Computed values

Compound, Symmetry, Theory, Volume [Å³/atom]
Y4GaSe3, Cmmm, r²SCAN, 24.6
AgNiSe₃, #12, r²SCAN, 20.3
CsRbZrTe₃, #15, r2SCAN+rVV10, 42.2
TaMoIr₆, #123, r²SCAN, 14.6